Relaxed structures from a DFT study of Sn on As's site in Al8SbAs7 (F-43m)

They can include metastable forms and reference structures, such as a clean host or a free molecule. Learned potentials proposed many of the starting structures, and made any amorphous part.

A periodic cell (Al32As27Sb4Sn, charge -1), relaxed in r2SCAN:
64
Lattice="0 11.485 0 -11.485 0 0 0 0 11.485" pbc="T T T"
As -2.865 2.87 0.002
As -8.613 8.618 0.002
Al -4.309 1.413 1.413
Al -1.415 4.316 1.414
Al -10.069 7.175 1.413
Al -7.167 10.068 1.414
Al -9.984 1.5 1.488
Al -7.235 4.248 1.491
Al -4.249 7.234 1.503
Al -1.496 9.987 1.495
As -5.727 2.837 2.827
As -2.84 5.725 2.839
As -8.646 5.757 2.828
As -5.757 8.644 2.839
As -2.87 0.001 2.87
As -0.003 2.87 2.862
As -11.482 8.613 2.869
As -8.614 11.48 2.862
Al -7.238 1.502 4.238
Al -9.982 4.247 4.238
Al -1.504 7.234 4.247
Al -4.248 9.979 4.248
Al -1.413 1.413 4.308
Al -4.256 4.245 4.254
Al -7.237 7.228 4.254
Al -10.069 10.069 4.307
As -11.478 0.004 5.741
Sb -5.74 0.006 5.736
As -8.638 2.846 5.747
As -2.829 2.837 5.726
Sb -11.477 5.744 5.736
Sn -5.729 5.753 5.729
As -8.646 8.654 5.726
As -2.838 8.645 5.756
Al -10.059 1.425 7.163
Al -4.242 1.502 7.235
Al -1.494 4.249 7.233
Al -7.218 4.265 7.217
Al -9.982 7.243 7.235
Al -4.254 7.229 7.237
Al -7.235 9.99 7.233
Al -1.415 10.069 7.166
As -8.609 0.013 8.608
As -5.748 2.846 8.636
As -11.471 2.874 8.608
As -8.637 5.735 8.636
As -2.828 5.757 8.645
As -0.002 8.619 8.612
As -5.727 8.655 8.645
As -2.865 11.481 8.612
Al -1.491 1.501 9.981
Al -4.24 4.247 9.98
Al -7.236 7.243 9.98
Al -9.982 9.992 9.981
Al -7.164 1.424 10.057
Al -10.059 4.319 10.057
Al -1.413 7.176 10.069
Al -4.308 10.069 10.069
Sb -11.483 0 11.479
As -5.742 0.004 11.478
As -8.61 2.873 11.469
As -11.479 5.741 11.478
Sb -5.738 5.744 11.476
As -2.87 8.612 11.482

A periodic cell (Al32As27Sb4Sn, charge +1, atomic moments summing to 1 μB), relaxed in r2SCAN:
64
Lattice="0 11.485 0 -11.485 0 0 0 0 11.485" pbc="T T T"
As -2.866 2.874 0
As -8.609 8.617 0
Al -4.295 1.423 1.412
Al -1.409 4.306 1.407
Al -10.059 7.188 1.414
Al -7.177 10.073 1.408
Al -9.988 1.494 1.49
Al -7.234 4.249 1.469
Al -4.241 7.241 1.465
Al -1.487 9.997 1.487
As -2.819 5.764 2.817
As -5.717 8.663 2.817
As -2.862 0.015 2.861
As -5.753 2.855 2.85
As -0.002 2.872 2.864
As -8.627 5.73 2.852
As -11.469 8.621 2.86
As -8.611 11.481 2.864
Al -4.172 4.239 4.167
Al -1.467 7.24 4.24
Al -7.243 7.313 4.168
Al -4.242 10.017 4.241
Al -1.415 1.423 4.295
Al -7.241 1.488 4.26
Al -9.996 4.242 4.261
Al -10.06 10.067 4.294
As -11.483 -0.001 5.741
Sb -5.739 0.001 5.738
As -8.657 2.826 5.747
Sb -11.482 5.746 5.739
As -2.82 8.663 5.716
As -2.854 2.856 5.751
Sn -5.785 5.698 5.788
As -8.627 8.629 5.752
Al -10.072 1.411 7.179
Al -4.262 1.488 7.241
Al -1.471 4.25 7.233
Al -9.994 7.221 7.241
Al -4.171 7.313 7.244
Al -7.234 10.013 7.233
Al -1.41 10.073 7.175
Al -7.286 4.196 7.285
As -8.618 0.005 8.616
As -11.479 2.865 8.617
As -2.854 5.731 8.626
As -5.752 8.631 8.628
As -0.002 8.618 8.609
As -2.865 11.482 8.609
As -5.75 2.825 8.656
As -8.657 5.732 8.655
Al -1.491 1.495 9.988
Al -4.263 4.243 9.994
Al -7.242 7.221 9.993
Al -9.988 9.992 9.988
Al -7.18 1.411 10.071
Al -10.073 4.303 10.071
Al -1.415 7.188 10.058
Al -4.294 10.068 10.059
Sb 0.001 -0.001 11.482
As -8.619 2.865 11.477
As -11.484 5.743 11.482
Sb -5.739 5.746 11.482
As -2.86 8.622 11.468
As -5.741 11.484 11.482

A periodic cell (Al32As27Sb4Sn, charge +3), relaxed in r2SCAN:
64
Lattice="0 11.485 0 -11.485 0 0 0 0 11.485" pbc="T T T"
As -5.747 -0.001 -0.001
As -2.873 2.875 0.01
Sb -5.739 5.744 0.003
As -8.608 8.61 0.011
Sb -0.006 11.478 0
Al -4.289 1.416 1.411
Al -1.406 4.309 1.406
Al -10.068 7.194 1.411
Al -7.174 10.076 1.407
Al -9.967 1.515 1.5
Al -7.24 4.242 1.468
Al -4.233 7.25 1.466
Al -1.494 9.988 1.497
As -2.819 5.769 2.816
As -5.715 8.664 2.817
As -2.864 0.018 2.863
As -5.755 2.858 2.856
As -0.012 2.874 2.872
As -8.624 5.728 2.857
As -11.465 8.619 2.863
As -8.609 11.471 2.872
Al -4.163 4.253 4.152
Al -7.231 7.322 4.153
Al -1.469 7.25 4.234
Al -4.234 10.014 4.234
Al -1.413 1.417 4.288
Al -7.243 1.507 4.263
Al -9.975 4.239 4.264
Al -10.066 10.07 4.289
Sb -0.005 5.743 5.736
As -2.821 8.663 5.716
Sb -5.741 11.478 5.737
As 0 11.484 5.746
As -8.661 2.821 5.758
As -2.864 2.863 5.751
Sn -5.792 5.686 5.797
As -8.62 8.619 5.752
Al -10.077 1.406 7.183
Al -4.264 1.508 7.24
Al -1.472 4.246 7.239
Al -9.976 7.218 7.241
Al -4.163 7.326 7.234
Al -7.239 10.011 7.24
Al -1.408 10.076 7.173
Al -7.29 4.192 7.294
As -8.62 0.009 8.617
As -11.474 2.864 8.616
As -2.861 5.732 8.623
As -5.753 8.624 8.625
As -0.011 8.61 8.604
As -2.874 11.474 8.604
As -5.758 2.819 8.662
As -8.663 5.726 8.663
Al -1.501 1.517 9.965
Al -4.263 4.241 9.977
Al -7.242 7.22 9.977
Al -9.966 9.982 9.966
Al -7.183 1.405 10.076
Al -10.078 4.299 10.076
Al -1.412 7.195 10.066
Al -4.289 10.073 10.067
As -8.621 2.862 11.47
As 0.001 5.736 11.483
As -2.862 8.622 11.464

A periodic cell (Al32As27Sb4Sn, charge +3, atomic moments summing to 1 μB), relaxed in r2SCAN with forces of up to 0.13 eV/Å left:
64
Lattice="0 11.485 0 -11.485 0 0 0 0 11.485" pbc="T T T"
As -2.877 2.879 0.008
Sb -5.744 5.741 0.003
As -8.603 8.604 0.007
Al -4.296 1.421 1.413
Al -1.406 4.311 1.402
Al -10.061 7.189 1.413
Al -7.174 10.077 1.401
Al -9.97 1.515 1.5
Al -7.238 4.244 1.483
Al -4.227 7.253 1.467
Al -1.493 9.988 1.489
As -2.816 5.763 2.816
As -5.723 8.667 2.816
As -2.855 0.022 2.852
As -5.748 2.858 2.855
As -0.017 2.87 2.865
As -8.622 5.735 2.858
As -11.461 8.625 2.855
As -8.616 11.466 2.864
Al -7.248 1.505 4.237
Al -9.978 4.236 4.24
Al -4.151 4.243 4.175
Al -7.24 7.333 4.178
Al -1.462 7.258 4.217
Al -4.22 10.021 4.214
Al -1.41 1.414 4.3
Al -10.07 10.074 4.3
As -2.846 2.848 5.745
Sb -0.001 5.74 5.747
As -8.634 8.637 5.746
As -2.819 8.664 5.723
Sb -5.747 11.484 5.748
As 0.001 11.483 5.743
As -8.666 2.817 5.76
Sn -5.804 5.677 5.775
Al -10.083 1.402 7.189
Al -4.243 1.51 7.247
Al -1.475 4.236 7.244
Al -9.971 7.235 7.246
Al -4.166 7.324 7.241
Al -7.251 10.011 7.247
Al -1.399 10.082 7.181
Al -7.292 4.191 7.294
As -8.622 0.012 8.624
As -11.474 2.865 8.622
As -2.866 5.73 8.613
As -5.754 8.62 8.616
As -0.009 8.609 8.608
As -2.871 11.472 8.611
As -5.766 2.817 8.663
As -8.665 5.718 8.663
Al -1.5 1.519 9.979
Al -4.255 4.237 9.976
Al -7.245 7.224 9.975
Al -9.966 9.98 9.978
Al -7.186 1.405 10.082
Al -10.078 4.299 10.08
Al -1.413 7.189 10.061
Al -4.296 10.072 10.063
As -8.618 2.867 11.477
As -0.001 5.738 11.481
As -2.865 8.618 11.457
As -5.745 11.482 11.481
Sb -0.003 11.478 11.478

A periodic cell (Al32As27Sb4Sn, atomic moments summing to 0.5 μB), relaxed in r2SCAN with forces of up to 0.13 eV/Å left:
64
Lattice="0 11.485 0 -11.485 0 0 0 0 11.485" pbc="T T T"
As -8.604 2.88 0.002
Al -4.302 1.422 1.416
Al -1.412 4.311 1.411
Al -10.061 7.182 1.416
Al -7.172 10.071 1.411
Al -9.98 1.503 1.492
Al -7.224 4.259 1.504
Al -4.252 7.232 1.501
Al -1.497 9.986 1.481
As -2.828 5.736 2.83
As -5.748 8.655 2.83
As -2.861 0.008 2.856
As -5.722 2.858 2.855
As 0 2.872 2.862
As -8.625 5.761 2.855
As -11.476 8.622 2.856
As -8.611 11.484 2.862
Al -7.235 1.504 4.245
Al -9.979 4.248 4.245
Al -1.48 7.234 4.231
Al -4.249 10.002 4.23
Al -1.402 1.407 4.3
Al -4.176 4.244 4.267
Al -7.24 7.308 4.268
Al -10.077 10.082 4.299
As -11.484 0 5.742
Sb -5.738 0.005 5.735
As -8.648 2.835 5.747
As -2.809 2.815 5.739
Sb -11.477 5.745 5.736
Sn -5.783 5.7 5.708
As -2.833 8.65 5.72
As -8.669 8.675 5.738
Al -10.068 1.416 7.173
Al -4.247 1.5 7.238
Al -1.473 4.236 7.231
Al -9.983 7.237 7.238
Al -4.209 7.275 7.22
Al -7.247 10.011 7.231
Al -1.415 10.069 7.17
Al -7.252 4.232 7.253
As -8.615 0.015 8.62
As -5.754 2.833 8.645
As -11.469 2.868 8.62
As -8.65 5.729 8.645
As -2.855 5.734 8.615
As -5.75 8.629 8.616
As -0.009 8.613 8.608
As -2.87 11.474 8.608
Al -1.496 1.498 9.984
Al -4.256 4.239 9.985
Al -7.244 7.226 9.985
Al -9.983 9.986 9.983
Al -7.174 1.422 10.071
Al -10.061 4.31 10.071
Al -1.424 7.18 10.057
Al -4.304 10.06 10.057
Sb -11.482 0 11.476
As -2.867 2.873 11.483
Sb -5.737 5.745 11.478
As 0 5.741 11.476
As -8.61 8.615 11.483
As -2.879 8.604 11.473
As -5.742 11.484 11.476

A periodic cell (Al32As27Sb4Sn, charge +2, atomic moments summing to 0.5 μB), relaxed in r2SCAN with forces of up to 0.15 eV/Å left:
64
Lattice="0 11.485 0 -11.485 0 0 0 0 11.485" pbc="T T T"
As -2.874 2.878 0.004
As -8.605 8.608 0.004
Al -4.291 1.422 1.415
Al -1.411 4.312 1.41
Al -10.062 7.192 1.415
Al -7.172 10.072 1.41
Al -9.969 1.514 1.501
Al -7.23 4.252 1.481
Al -4.24 7.243 1.476
Al -1.492 9.991 1.488
As -2.822 5.761 2.819
As -5.722 8.661 2.819
As -2.861 0.014 2.856
As -5.748 2.859 2.858
As -0.011 2.871 2.865
As -8.623 5.735 2.858
As -11.469 8.622 2.856
As -8.612 11.472 2.865
Al -4.155 4.246 4.192
Al -1.468 7.249 4.233
Al -7.237 7.33 4.192
Al -4.234 10.015 4.233
Al -1.409 1.411 4.294
Al -7.241 1.507 4.26
Al -9.976 4.243 4.26
Al -10.073 10.075 4.295
As -2.841 2.839 5.746
Sb -0.001 5.744 5.732
As -8.644 8.643 5.746
As -2.822 8.661 5.714
Sb -5.739 11.482 5.732
As 0 11.483 5.744
As -8.661 2.823 5.752
Sn -5.802 5.681 5.761
Al -10.076 1.407 7.183
Al -4.257 1.506 7.242
Al -1.468 4.241 7.235
Al -9.977 7.226 7.242
Al -4.165 7.319 7.234
Al -7.242 10.015 7.236
Al -1.406 10.077 7.179
Al -7.284 4.199 7.29
As -8.62 0.009 8.619
As -11.474 2.864 8.619
As -2.865 5.725 8.613
As -5.758 8.618 8.613
As -0.009 8.61 8.606
As -2.873 11.474 8.606
As -5.758 2.82 8.657
As -8.663 5.725 8.656
Al -1.498 1.516 9.983
Al -4.263 4.24 9.985
Al -7.244 7.22 9.985
Al -9.967 9.985 9.983
Al -7.181 1.408 10.075
Al -10.075 4.301 10.075
Al -1.415 7.191 10.06
Al -4.293 10.068 10.061
As -8.616 2.867 11.476
Sb -5.739 5.745 11.478
As -0.002 5.737 11.481
As -2.87 8.614 11.463
As -5.746 11.482 11.482
Sb -0.002 11.481 11.474

A periodic cell (Al32As27Sb4Sn, charge +2, atomic moments summing to 1.5 μB), relaxed in r2SCAN:
64
Lattice="0 11.485 0 -11.485 0 0 0 0 11.485" pbc="T T T"
As -2.866 2.868 0.003
As -8.615 8.617 0.003
Al -4.299 1.422 1.411
Al -1.402 4.305 1.402
Al -10.061 7.184 1.412
Al -7.178 10.081 1.402
Al -9.98 1.504 1.497
Al -7.241 4.242 1.477
Al -4.219 7.265 1.471
Al -1.489 9.994 1.488
As -2.818 5.756 2.816
As -5.727 8.665 2.816
As -2.86 0.019 2.854
As -5.749 2.857 2.853
As -0.005 2.873 2.867
As -8.626 5.733 2.853
As -11.464 8.624 2.854
As -8.61 11.478 2.867
Al -4.166 4.232 4.169
Al -7.252 7.317 4.169
Al -1.46 7.261 4.237
Al -4.222 10.023 4.237
Al -1.412 1.419 4.294
Al -7.242 1.503 4.262
Al -9.98 4.241 4.262
Al -10.065 10.072 4.295
As 0.001 -0.001 5.74
As -2.85 2.853 5.747
Sb -0.005 5.736 5.733
As -8.63 8.633 5.747
As -2.819 8.664 5.713
Sb -5.747 11.479 5.733
As -8.662 2.821 5.754
Sn -5.796 5.687 5.782
Al -10.076 1.407 7.182
Al -4.243 1.499 7.249
Al -1.472 4.242 7.238
Al -9.984 7.241 7.249
Al -4.162 7.322 7.247
Al -7.241 10.011 7.239
Al -1.406 10.077 7.172
Al -7.292 4.19 7.29
As -8.622 0.004 8.616
As -11.479 2.861 8.616
As -2.853 5.73 8.621
As -5.753 8.63 8.621
As -0.011 8.616 8.608
As -2.868 11.473 8.608
As -5.761 2.819 8.659
As -8.664 5.721 8.659
Al -1.491 1.501 9.987
Al -4.24 4.238 9.993
Al -7.246 7.243 9.993
Al -9.982 9.992 9.987
Al -7.186 1.402 10.078
Al -10.082 4.297 10.078
Al -1.416 7.179 10.058
Al -4.304 10.068 10.059
As -5.742 0 11.482
As -8.62 2.864 11.474
Sb -5.75 5.735 11.475
As 0.001 5.742 11.483
As -2.858 8.624 11.458
Sb -0.003 11.48 11.479

A periodic cell (Al32As27Sb4Sn, charge -1), relaxed in r2SCAN:
64
Lattice="0 11.485 0 -11.485 0 0 0 0 11.485" pbc="T T T"
Al -4.252 1.364 1.375
Al -7.326 4.29 1.449
Al -1.435 4.307 1.432
Al -10.068 7.191 1.428
Al -7.168 10.054 1.426
Al -9.982 1.491 1.487
Al -4.25 7.219 1.499
Al -1.478 9.961 1.491
As -11.48 2.872 2.869
Sn -5.716 2.879 2.858
As -8.649 5.794 2.867
As -2.836 5.763 2.88
As -11.47 8.615 2.871
As -5.74 8.616 2.869
As -8.64 11.445 2.867
As -2.826 11.457 2.859
Al -1.48 7.258 4.241
Al -4.242 10.002 4.244
Al -1.427 1.43 4.309
Al -7.307 1.457 4.282
Al -9.981 4.254 4.25
Al -7.168 7.175 4.31
Al -10.058 10.042 4.304
Al -4.253 4.364 4.372
Sb -0.005 5.746 5.746
As -8.608 8.619 5.735
As -2.868 8.618 5.748
As -11.475 11.483 5.741
Sb -5.753 11.474 5.75
As -8.64 2.871 5.779
As -2.827 2.88 5.767
As -5.732 5.779 5.775
Al -10.057 1.434 7.183
Al -4.242 1.495 7.223
Al -7.169 4.312 7.17
Al -9.983 7.238 7.232
Al -4.309 7.189 7.191
Al -7.224 9.983 7.24
Al -1.427 10.053 7.17
Al -1.481 4.247 7.264
As -8.606 0.004 8.605
As -11.47 2.867 8.608
As -5.74 2.871 8.609
As -8.61 5.741 8.611
As -2.876 5.746 8.623
As -5.735 8.615 8.608
As -0.001 8.612 8.613
As -2.869 11.475 8.605
Al -7.168 1.429 10.05
Al -1.481 1.498 9.965
Al -4.25 4.24 10.007
Al -10.068 4.31 10.032
Al -7.226 7.248 9.976
Al -9.982 9.992 9.986
Al -4.309 10.031 10.034
Al -1.433 7.169 10.054
As -8.649 2.872 11.431
As -5.73 11.448 11.443
As -2.836 2.857 11.461
As 0.001 5.741 11.482
Sb -5.761 5.754 11.47
As -8.61 8.613 11.484
As -2.875 8.601 11.478
Sb -0.004 11.481 11.477

A periodic cell (Al32As27Sb4Sn, charge +1), relaxed in r2SCAN with forces of up to 0.10 eV/Å left:
64
Lattice="0 11.485 0 -11.485 0 0 0 0 11.485" pbc="T T T"
As -11.46 5.727 0.015
As -8.578 8.579 0.031
Sb -5.739 5.603 0.138
Al -4.193 1.335 1.272
Al -1.411 4.3 1.442
Al -10.047 7.164 1.443
Al -7.15 10.045 1.435
Al -10.061 1.428 1.508
Al -7.511 4.271 1.472
Al -4.234 7.223 1.522
Al -1.475 9.926 1.472
As -2.81 11.459 2.84
Sn -5.557 2.814 2.93
As -0.009 2.857 2.885
As -2.783 5.789 2.88
As -11.453 8.607 2.882
As -5.739 8.607 2.874
As -8.675 11.403 2.857
As -8.667 5.755 2.983
Al -7.48 1.551 4.189
Al -4.238 10.013 4.209
Al -1.432 1.423 4.317
Al -10.061 4.234 4.313
Al -7.144 7.192 4.346
Al -1.474 7.292 4.27
Al -10.07 10.025 4.34
Al -4.192 4.471 4.408
Sb -5.73 0.126 5.615
As -0.004 11.477 5.748
As -8.675 2.885 5.822
As -2.81 2.901 5.766
As -5.726 5.792 5.803
Sb -0.012 5.788 5.802
As -8.589 8.628 5.751
As -2.893 8.644 5.76
Al -10.07 1.402 7.2
Al -4.238 1.533 7.213
Al -7.149 4.306 7.181
Al -4.304 7.204 7.216
Al -7.186 10.039 7.188
Al -1.424 10.047 7.179
Al -1.476 4.27 7.3
Al -9.937 7.249 7.274
As -11.453 2.859 8.62
As -5.739 2.867 8.62
As -8.577 5.709 8.648
As -11.475 8.602 8.624
As -5.752 8.612 8.616
As -8.59 11.477 8.598
As -2.893 11.467 8.582
As -2.882 5.759 8.652
Al -1.475 1.472 9.935
Al -7.144 1.395 10.035
Al -4.235 4.218 10.004
Al -7.198 7.193 10.034
Al -9.938 9.953 9.977
Al -4.303 10.011 10.024
Al -10.047 4.299 10.064
Al -1.41 7.159 10.067
As -2.783 2.862 11.439
As -5.726 11.425 11.435
Sb -0.013 11.425 11.439
As -8.666 2.758 11.473
As -2.881 8.575 11.468

A periodic cell (Al32As27Sb4Sn, charge +1, atomic moments summing to 1 μB), relaxed in r2SCAN:
64
Lattice="0 11.485 0 -11.485 0 0 0 0 11.485" pbc="T T T"
Sb -5.736 5.706 0.032
As -8.599 8.606 0.008
Al -4.136 1.351 1.298
Al -7.424 4.326 1.412
Al -1.398 4.316 1.422
Al -10.062 7.188 1.424
Al -7.167 10.049 1.436
Al -10.025 1.465 1.491
Al -4.247 7.239 1.499
Al -1.475 9.957 1.472
Sn -5.699 2.843 2.893
As -0.005 2.868 2.87
As -8.664 5.776 2.917
As -2.803 5.787 2.851
As -11.471 8.617 2.872
As -5.744 8.613 2.868
As -8.671 11.427 2.852
As -2.825 11.462 2.871
Al -4.257 10.003 4.234
Al -1.407 1.424 4.314
Al -7.422 1.456 4.289
Al -10.025 4.248 4.273
Al -7.165 7.188 4.316
Al -1.471 7.277 4.259
Al -10.068 10.031 4.322
Al -4.136 4.439 4.393
Sb -5.75 0.032 5.708
As -8.607 8.615 5.741
As -2.883 8.632 5.744
As -11.48 11.475 5.749
As -8.674 2.889 5.8
As -2.825 2.866 5.763
As -5.739 5.753 5.751
Sb -0.013 5.764 5.76
Al -10.069 1.416 7.193
Al -4.256 1.504 7.224
Al -7.168 4.303 7.177
Al -9.971 7.24 7.246
Al -4.298 7.19 7.184
Al -7.225 10 7.223
Al -1.431 10.052 7.172
Al -1.476 4.268 7.267
As -11.471 2.867 8.607
As -5.744 2.871 8.611
As -8.599 5.732 8.618
As -2.878 5.755 8.622
As -5.747 8.612 8.612
As -0.003 8.612 8.611
As -8.607 11.482 8.608
As -2.881 11.479 8.593
Al -1.471 1.481 9.947
Al -7.165 1.423 10.035
Al -4.246 4.24 9.984
Al -10.062 4.315 10.036
Al -7.224 7.225 9.999
Al -9.97 9.978 9.984
Al -4.298 10.039 10.035
Al -1.425 7.173 10.051
As -8.665 2.821 11.448
As -2.801 2.889 11.434
As -11.469 5.75 11.474
As -2.877 8.601 11.469
As -5.739 11.474 11.469
Sb -0.013 11.462 11.458

A periodic cell (Al32As27Sb4Sn, charge +3), relaxed in r2SCAN:
64
Lattice="0 11.485 0 -11.485 0 0 0 0 11.485" pbc="T T T"
As -11.465 5.747 0.001
As -8.587 8.589 0.035
Sb -5.736 5.62 0.124
Al -4.104 1.326 1.246
Al -7.544 4.323 1.421
Al -1.389 4.319 1.427
Al -10.071 7.187 1.432
Al -7.155 10.051 1.448
Al -10.046 1.449 1.506
Al -4.244 7.241 1.525
Al -1.483 9.93 1.464
As -8.681 11.418 2.849
Sn -5.6 2.838 2.904
As -0.023 2.866 2.879
As -2.784 5.795 2.862
As -11.469 8.626 2.884
As -5.752 8.611 2.876
As -2.823 11.473 2.862
As -8.691 5.775 2.968
Al -7.475 1.53 4.228
Al -4.252 10.011 4.213
Al -1.405 1.42 4.324
Al -10.049 4.242 4.3
Al -7.157 7.195 4.332
Al -1.469 7.309 4.276
Al -10.072 10.035 4.341
Al -4.104 4.495 4.428
Sb -5.741 0.096 5.648
As -8.602 8.624 5.744
As -8.686 2.901 5.819
As -2.823 2.879 5.76
As -5.746 5.76 5.763
Sb -0.033 5.79 5.803
As -2.907 8.649 5.756
As -0.001 11.475 5.754
Al -10.075 1.404 7.196
Al -4.251 1.531 7.225
Al -7.155 4.299 7.183
Al -4.299 7.199 7.201
Al -7.217 10.026 7.206
Al -1.431 10.06 7.173
Al -1.485 4.284 7.303
Al -9.924 7.258 7.278
As -8.603 0.001 8.605
As -11.469 2.862 8.602
As -5.752 2.87 8.62
As -8.588 5.712 8.642
As -2.9 5.764 8.646
As -5.764 8.612 8.618
As -0.019 8.608 8.622
As -2.905 11.473 8.585
Al -1.466 1.474 9.924
Al -7.158 1.414 10.035
Al -4.244 4.222 9.989
Al -10.074 4.316 10.043
Al -7.215 7.204 10.029
Al -9.922 9.954 9.975
Al -4.3 10.03 10.035
Al -1.424 7.163 10.069
As -2.781 2.886 11.43
Sb -0.03 11.427 11.439
As -8.692 2.778 11.452
As -2.899 8.584 11.468
As -5.746 11.469 11.47

A periodic cell (Al32As27Sb4Sn, atomic moments summing to 0.5 μB), relaxed in r2SCAN with forces of up to 0.11 eV/Å left:
64
Lattice="0 11.485 0 -11.485 0 0 0 0 11.485" pbc="T T T"
As -11.475 5.734 0.001
Sb -5.745 5.688 0.047
As -8.598 8.595 0.008
Al -4.224 1.35 1.307
Al -1.425 4.303 1.43
Al -10.058 7.175 1.429
Al -7.163 10.049 1.424
Al -10.023 1.461 1.492
Al -7.4 4.283 1.461
Al -4.241 7.228 1.503
Al -1.479 9.947 1.479
As -2.827 11.46 2.844
Sn -5.641 2.839 2.894
As -0.005 2.866 2.871
As -8.655 5.771 2.92
As -2.809 5.782 2.87
As -11.463 8.608 2.871
As -5.744 8.612 2.865
As -8.665 11.421 2.855
Al -7.396 1.486 4.244
Al -4.247 10.008 4.224
Al -1.435 1.43 4.305
Al -10.024 4.245 4.276
Al -7.159 7.186 4.325
Al -1.479 7.276 4.254
Al -10.07 10.032 4.318
Al -4.227 4.435 4.378
Sb -5.752 0.042 5.694
As -8.604 8.622 5.74
As -2.883 8.633 5.748
As -0.003 11.484 5.737
As -8.663 2.88 5.795
As -2.832 2.892 5.755
As -5.732 5.79 5.786
Sb -0.011 5.766 5.769
Al -10.068 1.418 7.188
Al -4.248 1.513 7.211
Al -7.162 4.309 7.169
Al -9.965 7.242 7.249
Al -4.305 7.197 7.2
Al -7.21 10 7.221
Al -1.429 10.052 7.168
Al -1.483 4.255 7.273
As -11.464 2.864 8.612
As -5.744 2.869 8.608
As -8.596 5.724 8.624
As -2.877 5.751 8.63
As -5.744 8.606 8.613
As 0.001 8.609 8.612
As -8.603 11.482 8.599
As -2.885 11.473 8.586
Al -1.48 1.482 9.944
Al -7.159 1.412 10.037
Al -4.242 4.229 9.995
Al -10.057 4.306 10.046
Al -7.215 7.217 10.002
Al -9.966 9.973 9.978
Al -4.306 10.021 10.022
Al -1.422 7.165 10.054
As -2.811 2.862 11.44
As -5.732 11.433 11.43
As -8.651 2.819 11.456
As -2.875 8.592 11.466
Sb -0.01 11.454 11.454

A periodic cell (Al32As27Sb4Sn, charge +2, atomic moments summing to 0.5 μB), relaxed in r2SCAN:
64
Lattice="0 11.485 0 -11.485 0 0 0 0 11.485" pbc="T T T"
As -11.459 5.733 0.007
As -8.582 8.582 0.033
Sb -5.735 5.613 0.127
Al -4.121 1.317 1.263
Al -7.524 4.299 1.443
Al -1.393 4.304 1.433
Al -10.06 7.173 1.436
Al -7.152 10.041 1.443
Al -10.056 1.433 1.501
Al -4.243 7.227 1.523
Al -1.474 9.923 1.466
Sn -5.584 2.816 2.919
As -0.008 2.859 2.882
As -2.781 5.787 2.866
As -11.463 8.608 2.885
As -5.745 8.603 2.877
As -8.678 11.407 2.852
As -2.806 11.454 2.86
As -8.678 5.761 2.97
Al -7.481 1.518 4.227
Al -4.244 10.002 4.213
Al -1.407 1.417 4.322
Al -10.056 4.241 4.307
Al -7.149 7.182 4.339
Al -1.469 7.289 4.276
Al -10.072 10.024 4.34
Al -4.123 4.476 4.424
Sb -5.73 0.089 5.647
As -8.596 8.615 5.744
As -8.681 2.888 5.818
As -2.808 2.879 5.77
As -5.731 5.76 5.78
Sb -0.018 5.782 5.802
As -2.894 8.64 5.758
As -11.483 11.47 5.756
Al -10.07 1.399 7.202
Al -4.244 1.524 7.223
Al -7.155 4.295 7.185
Al -4.295 7.192 7.207
Al -7.214 10.018 7.205
Al -1.425 10.046 7.179
Al -1.474 4.276 7.301
Al -9.936 7.246 7.273
As -11.464 2.853 8.615
As -5.742 2.864 8.621
As -8.584 5.707 8.643
As -5.751 8.606 8.621
As 0.001 8.6 8.624
As -8.595 11.478 8.61
As -2.894 11.466 8.585
As -2.888 5.753 8.651
Al -1.467 1.462 9.938
Al -7.15 1.404 10.04
Al -4.242 4.218 10
Al -7.213 7.196 10.03
Al -9.936 9.95 9.979
Al -4.293 10.018 10.036
Al -10.061 4.303 10.052
Al -1.414 7.156 10.066
As -2.779 2.872 11.434
Sb -0.015 11.419 11.444
As -8.678 2.77 11.466
As -2.885 8.571 11.472
As -5.732 11.448 11.46
